Simulation summary

According to rev-vdW-DF2, the reaction CH3CH2OH* → CH3CHOH* + H* on Ru(0001) precovered with 3.1 Me-amd per nm² (1.59 nm² cell, Me-amd: N,N'-dimethylacetamidinate) (remark: not checked against measurements) has a ΔE of reaction with adsorbates at infinite separation of 0.36 eV.
At the DFT (r2SCAN) level, an O atom (bonded to 1 In and 2 Ga; 3.96 Å from the defect) at an O vacancy holding two H (charge 0; as two H on metals; the missing O was bonded to 2 In and 1 Ga; nearest metals Ga at 1.7 Å, In at 2.2 Å, In at 2.2 Å, In at 3.6 Å and Ga at 3.7 Å) in amorphous In-Ga oxide (In:Ga = 1:1) (remark: not checked against measurements; a learned potential made the glass; with the core hole its sign may differ) shows an initial-state O 1s core-level binding energy shift relative to the O average in the defect-free film of -0.12 eV and an initial-state O 1s core-level binding energy shift relative to the same atom in the defect-free structure of 0.01 eV.
According to DFT (PBEsol), the band of the bend of CH bonded to two C and Ir (mixed with the skeletal bend at CH bonded to two C and Ir; rock of CH2 bonded to two C; the 5th highest in wavenumber of 5 such; one mode per cell) at the reacting site after the step O-H* + Ir(MeCp)(chd) → O-Ir(chd)* + MeCpH (chd = 1,3-cyclohexadiene) on α-cristobalite SiO2(101) with 4.9 single silanols per nm² (1.6 nm² cell) (remark: not checked against measurements; the product may have lower forms; rough, from few k-points) has an integrated IR absorption intensity per cell, summed over both in-plane polarisations of 2.4 km/mol.
According to PBE0-D3(BJ)/SMD//B3LYP-D4, the rupture of the Si–Br bond of the post-halogen-etch silicon model cluster SiH₂(SiH₃)–Br by HF(aq) (associative pathway, 3 additional explicit waters, etchant concentration 1 mol/L) (remark: this method missed its lab check; rough, as its top isn't a saddle) has an overall free-energy barrier ΔG‡ (25 °C, largest climb from the reactants or any earlier minimum) of 31.7 kJ/mol and a log10 of the Eyring rate constant per bond (s⁻¹) at 25 °C and 1 M etchant of 7.2.
At the LAK on r2SCAN geometries level, a Ga atom (neighbours O at 1.83, 1.85, 1.86 and 1.98 Å; nearest metal Zn at 3.01 Å; 3.7 Å from the defect) at interstitial H (charge +1; as a hydroxyl; nearest metals Ga at 2.4 Å, Zn at 2.4 Å, Ga at 3.0 Å, Zn at 3.1 Å and Zn at 3.5 Å) in amorphous ternary oxide containing gallium and zinc in a mole ratio of 1 to 1 (remark: such values missed their lab check; a learned potential made the glass) shows a C_Q (e²qQ/h) of ⁷¹Ga of 22.5 MHz and an EFG asymmetry parameter η of 0.65.
According to DFT (r2SCAN), a Ga atom (bonded to 5 O; to 4 O without the defect; 2.19 Å from the defect) at an O vacancy (charge +2; the missing O was bonded to 3 Ga; nearest metals Ga at 2.2 Å, Ga at 2.6 Å, Ga at 2.6 Å, Ga at 3.1 Å and Ga at 3.2 Å) in amorphous ternary oxide containing indium and gallium in a mole ratio of 1 to 2 (remark: not checked against measurements; a learned potential made the glass; includes a lasting rearrangement of the glass; without the cell's charged background, about 0.2 eV higher per unit of positive charge; with the core hole its sign may differ) has an initial-state Ga 1s core-level binding energy shift relative to the Ga average in the defect-free film of 0.04 eV and an initial-state Ga 1s core-level binding energy shift relative to the same atom in the defect-free structure of -0.16 eV.
According to r2SCAN+rVV10+SOC, Cl on S's site beside Cl on S's site in the same plane in free-standing monolayer 2H-MoS₂ (remark: such values missed their lab check) has a double donor level (+2/+1) above Ev of 0.04 eV, a double donor level (+2/+1) below Ec of 1.69 eV, an ε(+2/+1) − E_vac of -6.08 eV, a donor level (+1/0) above Ev of 0.97 eV, a donor ionization energy (+1/0) of 0.76 eV and an ε(+1/0) − E_vac of -5.16 eV.
According to RPBE//rev-vdW-DF2, SiH₃CH₃/Mo₃Si(110) (Si termination, N(CH₃)₂ precoverage 3.7 nm⁻²) (in-plane cell area 1.35 nm²) (remark: the same calculation in rev-vdW-DF2 missed its lab check on clean surfaces; the layer rearranges into a higher form than its reference, and a lower one may exist; the search may have missed a lower arrangement of the layer) has an adsorption energy E_ads (negative = bound) of -0.37 eV and a weakening of adsorption relative to the clean surface (positive if weaker) of 0.38 eV.